Calculated properties

Task: estimate the r2SCAN ΔSCF on HSE06 geometries result for a Si atom (bonded to 4 C at 1.88 to 1.94 Å; 3.4 Å from the defect's centre; 3.7 Å into the 4H-SiC from the interface) at interstitial H (charge +1; 3.3 Å into the 4H-SiC from the interface) in a stack of 4H-SiC(11-20) surface covered with nitrided SiO2 (remark: atoms' shifts narrowly missed their lab check; one small model of the interface; the frozen core made Si's shifts 12% too large in test molecules).
Answer: Si 2p XPS peak shift toward higher binding energy relative to the mean line inside defect-free 4H-SiC 0.65 eV

Q: What does HSE06 on r2SCAN geometries give for an O atom (bonded to 2 In and 1 Ga; 2.35 Å from the defect) at an O vacancy holding one H (charge -1; as H on metal; the missing O was bonded to 1 In and 2 Ga; nearest metals Ga at 1.8 Å, In at 2.4 Å, Ga at 2.8 Å, In at 3.4 Å and Ga at 3.5 Å) in amorphous indium gallium zinc oxide with an atomic ratio of In:Ga:Zn = 3:2:1 (remark: such values missed their lab check; a learned potential made the glass; it may ionize in a larger cell; metals trap two of the electrons, and in HSE06 such forms are almost never as stable as charge +1)?
A: The ¹⁷O quadrupole coupling constant (C_Q) is 6.30 MHz.

Task: estimate the HSE06 result for a Zn atom (bonded to 3 O at 1.97 to 2.11 Å and 1 N at 2.05 Å; bonded to the added N; 0.4 Å into the amorphous InGaZn4O7 from the interface) at an O vacancy with 2 N in place of 2 O beside it (charge +3; spin moment 1 μB; 0.8 Å into the amorphous Al2O3 from the interface) in a stack of bilayer of a-Al2O3 on top of a-InGaZn4O7 (remark: one small model of the interface; includes a wider rearrangement of the stack; atoms move off their sites).
Answer: IAO-derived net atomic charge q(Zn) in the ground state 1.48 e

Task: estimate the r2SCAN+rVV10 result for a two-Si-backed N dangling-bond trap near Si3N4 on polar-face GaN (3.3 Å into the amorphous Si3N4 from interface 1, the Ga face, (0001), of GaN against Si3N4, total charge 0, reaction: N• + H2 → N-H + H) (remark: one path at one site in one model; not checked against measurements).
Answer: barrier for the forward reaction 0.19 eV, activation energy for the reverse reaction, Ea,r 0.70 eV and energy of reaction (final minus initial state) -0.51 eV

Task: estimate the HISS result for Ru on In's site in zinc-blende InP in F-43m (net spin 1 μB at charge 0 and 2 μB at charge -1).
Answer: ΔQ in the one-dimensional configuration coordinate diagram (0/-1) 2.63 amu^½ Å and maximum displacement of any atom between the q = 0 and q = -1 geometries 0.14 Å

Q: What does HSE06 on r2SCAN+rVV10 geometries give for the perovskite polymorph of KNbO3 (R3m, cell relaxed at zero pressure) (remark: not checked against measurements)?
A: The computed energy gap is 3.57 eV.

Task: estimate the DD-RSH-CAM result for the Ti_Ga defect in ordered Ga0.5Al0.5Sb in P-4m2 (ordered alloy).
Answer: nearest-neighbor Ti-Sb distance (charge state 0) 2.72 Å, Ti off-site displacement, q = 0 0.04 Å, nearest-neighbor Ti-Sb distance (charge state -1) 2.76 Å and Ti off-site displacement, q = -1 0.01 Å

Q: What does ωB97M-V/SMD//B3LYP-D4 give for the aqueous cleavage of the Si-Br bond of Si(SiH3)3-Br (a cluster model of silicon after a halogen's etch) by water (no further explicit waters, etchant at 1 mol/L, direct path with no adduct) (remark: this method missed its lab check; rough, as its top isn't a saddle)?
A: The in vacuo electronic energy contribution to the free energy of activation at 25 °C is 274.5 kJ mol⁻¹, the solvation part of ΔG_act (continuum model, T = 25 °C) is -204.3 kJ mol⁻¹, the zero-point vibrational energy (ZPVE) contribution to the Gibbs energy of activation at 25 °C is 10.2 kJ mol⁻¹, the thermal enthalpy contribution to the Gibbs free energy of activation at 25 °C is -1.9 kJ mol⁻¹ and the entropic contribution (−TΔS‡) to the Gibbs free energy of activation at 25 °C is 24.9 kJ mol⁻¹.

Q: What does r2SCAN+rVV10 give for a Si dangling bond (backed by three Si, a model of the Pb1 centre) near the interface of SiO2 on Si(001) (0.6 Å into the Si from interface 2, total charge 0, reaction: Si-H + H2S → Si-SH + H2) (remark: one path at one site in one model; the reactants have a lower arrangement; not checked against measurements)?
A: The IS energy vs. isolated neutral passivated site + H2S(g) is 0.61 eV.

Q: What does HSE06 ΔSCF on r2SCAN+rVV10 geometries give for a surface Ga atom (bonded to 4 O, and to N of the adsorbate; 1.0 Å below the adsorbate-free surface's top heavy atom; one of 2 alike) beside intact adsorbed In(NMe2)3 on amorphous InGaZnO4 with 6.9 OH per nm² (coverage 0.86 per nm²) (remark: its lab check passed, but had no case like this; one small patch, and a learned potential made the glass; the surface is metastable, as it has a lower form)?
A: The Ga 2p3/2 BE shift from the substrate signal is 0.27 eV.

Task: estimate the RPBE//r2SCAN+rVV10 result for the ligand transfer F* + AlCl(CH3)2 → Cl* + AlF(CH3)2, which hands Cl to a top In atom (originally bonded to 6 F; already with 1 Cl in place of as many F) on InF3 surface with (01-12) orientation (lateral cell area of 1.17 nm²) (remark: r2SCAN+rVV10 missed its lab check on barriers; a barrierless path may exist; a higher saddle may lie on the way; a lower path may exist; other bonds change too; the barrier may be largely the molecule's release from another site).
Answer: forward activation barrier starting from the adsorbed reactant 1.89 eV, ETS − E_separated reactants 0.71 eV and backward barrier from an intermediate 2.07 eV

Q: What does TASK give for an O vacancy with 2 N in place of 2 O beside it near the interface of amorphous SiO2 on β-Ga2O3(-201) (β-Ga2O3, 1.0 Å from interface 1) (remark: one site in one model; involves a charge at which two N have bonded as N2 or its anion; the defect moves or rebonds away from this site; includes a wider rearrangement of the stack; the same calculation in HSE06 missed its lab check)?
A: The (+4/+1) charge transition level above the VBM of β-Ga2O3 is 1.40 eV.

Task: estimate the RPBE on r2SCAN+rVV10 geometries result for a shorted capacitor of polar (Pca21) Hf0.5Zr0.5O2 (001) between Ti-ended TiN(111) electrodes (8 cation planes thick, ordered alloy, rock-salt TiN strained to fit the film, abrupt single-domain model, polarization counted from cubic fluorite, with 1/2 O removed and 1/2 F added for each outermost cation at its top interface, polarized toward the top interface) (remark: not checked against measurements; the reference film became distorted at an interface; includes any change in the interface's reconstruction).
Answer: energy change from the stoichiometric interface (relative to O2 and F2 at 0 K, uncorrected) 0.47 eV per O replaced

Q: What does transition-state theory on rev-vdW-DF2//r2SCAN+rVV10 give for the etch step (*O)SiCl3 + HF(g) → *OH + SiCl3F(g) (HF breaking the last Si-O back bond; once the site has reacted with 2 HCl) on α-cristobalite SiO2(101) with 4.9 single silanols per nm² (1.63 nm² cell) (remark: r2SCAN+rVV10 missed its lab check on barriers)?
A: The base-10 logarithm of the reaction rate in s⁻¹ per unoccupied site, starting from the gaseous reactant at 1 Torr and 25 °C is -12.7, the base-10 logarithm of the reaction rate in s⁻¹ per unoccupied site, starting from the gaseous reactant at 1 Torr and 250 °C is -6.3, the base-10 logarithm of the reaction rate in s⁻¹ per unoccupied site, starting from the gaseous reactant at 1 Torr and 600 °C is -2.9, the log10 of the elementary-step rate constant in s⁻¹ from the adsorbed state at T = 25 °C is -12.3, the log10 of the elementary-step rate constant in s⁻¹ from the adsorbed state at T = 250 °C is -1.5 and the log10 of the elementary-step rate constant in s⁻¹ from the adsorbed state at T = 600 °C is 4.3.

Q: What does r2SCAN+rVV10 give for a shorted capacitor of wurtzite AlN (0001) between Pt(111) electrodes (8 cation planes thick, fcc Pt strained to fit the film, abrupt single-domain model, with 1 N removed and 1 O added for each outermost cation at its top interface, polarized away from the top interface, planes counted from the interface that the polarization points away from) (remark: not checked against measurements; an electrode reconstructed)?
A: The out-of-plane polar cation–anion displacement in cation layer 8 is 0.64 Å.

Q: What does binary-encounter-Bethe (BEB) theory on G0W0 levels//ωB97X-D3(BJ) give for gaseous SeO(OH) (name: hydroxooxoselenium) (remark: not checked against measurements)?
A: The Maxwellian electron-impact ionization rate coefficient at Te = 2 eV is 1.5e-16 m³/s, the Maxwellian electron-impact ionization rate coefficient at Te = 3 eV is 1.2e-15 m³/s, the Maxwellian electron-impact ionization rate coefficient at Te = 5 eV is 8.3e-15 m³/s and the Maxwellian electron-impact ionization rate coefficient at Te = 10 eV is 4.5e-14 m³/s.

Task: estimate the ωB97X-D3(BJ) result for the transition state of the gas-phase reaction CoCp2 + SiF(OSiH3)3 → CoCpF + Si(OSiH3)3(cyclo[CHCHCHCHCH]) (doublet path; second reactant: a molecular model of a fluoride; surface modeled: silica) (remark: spin-contaminated).
Answer: bond-forming Si···C distance 2.29 Å and Mayer bond order of the developing silicon–carbon bond 0.50

Q: What does r2SCAN+rVV10 give for the band of the C-N stretch of NH bonded to C and Hf (mixed with the bend of CH bonded to two C; one mode per cell) at the reacting site after the step OH* + aniline → NHPh* + H2O on hydroxylated m-HfO2(-111) (2.3 terminal OH and 2.3 μ-OH per nm²) (lateral cell size 1.3 nm²) (remark: the product may have lower forms)?
A: The relative contribution of the named vibration to the band is 64 %.

Task: estimate the PBEsol on rescaled r2SCAN geometries result for a free-standing 0.39 nm thick (111) film of TaC in Fm-3m (3 atomic layers, both faces Ta-terminated, 300 K, current along [10-1]) (remark: not checked against measurements).
Answer: ballistic electrical conductance per unit transverse length 5.76 G₀/nm, ballistic conductance per unit cross-sectional area 1.16 ×10¹⁵ S/m², per-area ballistic conductance ratio (G/A)/(G/A)_bulk 1.07 and conductivity normalised by its bulk value at the same constant τ 0.420

Task: estimate the RPBE ΔSCF on r2SCAN+rVV10 geometries result for a surface Cu atom (bonded to H and 9 Cu; level with the adsorbate-free surface's top heavy atom; one of 6 alike) beside the adsorbed product of the step SiH3* → SiH2* + H* (earlier: SiH4 dissociates at its bond to H) on pristine Cu(111) (1.14 nm⁻² coverage) (remark: its lab check passed, but had no case like this; the product may have lower forms).
Answer: Cu 2p3/2 binding energy (referenced to the Fermi level, calibrated to one measured line) 932.68 eV and Cu 2p3/2 BE shift from the substrate signal -0.13 eV

Q: What does r2SCAN give for an H atom (neighbours In at 1.97 Å (which has 5 O), In at 2.12 Å (5 O), In at 2.38 Å (5 O); nearest O at 2.60 and 2.62 Å) at an O vacancy holding one H (charge +1; as H on metal; the missing O was bonded to 4 In; nearest metals In at 2.2 Å, In at 2.3 Å, In at 2.3 Å, In at 2.4 Å and In at 3.6 Å) in amorphous In-Ga oxide (In:Ga = 3:1) (remark: such values missed their lab check, which had only other elements; a learned potential made the glass)?
A: The NQCC C_Q for ²H is -0.023 MHz and the quadrupolar asymmetry parameter ηQ is 0.60.

Task: estimate the r2SCAN-D4//ωB97X-D3(BJ) result for the gas-phase silylation MoH2(EtCp)2 + SiH4 → MoH2(EtCp)(SiH3) + EtCpH (EtCpH: 1-ethylcyclopentadiene) (remark: not checked against measurements; an atom bridges the metal and another atom in the product).
Answer: ΔrH(298 K) 251.5 kJ mol⁻¹

Q: What does PBE0-D3(BJ) on r2SCAN+rVV10 geometries give for the reaction B-O + CH3OH → B-OCH3 + H-O of one molecule with one B-O bond in borophosphosilicate glass with a 3:2:14 molar ratio of boron to phosphorus to silicon (model composition Si28B6P4O75) (attack on B in one BO3 unit, breaking a representative 1.36 Å bond to the O that bridges 1 B and 1 Si at 139°) (remark: barely checked against measurements; the glass is a bond-switching model; probably about 0.2 eV too low, to judge by coupled cluster on molecules)?
A: The TS energy (relative to the isolated molecule and bare glass) is 1.28 eV.

Task: estimate the ωB97M-V/C-PCM//B3LYP-D4 result for the aqueous oxidation of the Al-As bond of Al(OH)2(H2O)-AsH2 (a cluster model of AlAs) by Br2 (3 further explicit waters, etchant at 1 mol/L, multistep oxidation) (remark: this method missed its lab check; the change with temperature is unreliable; rough, as its top isn't a saddle; the metal has fewer neighbors than in many solids, so may react far more easily than its film; the metal may hold too few waters; ωB97M-V's barriers on metals are below measured ones).
Answer: log10(k_Eyring/s⁻¹) per bond at 80 °C with 1 mol/L etchant 10.7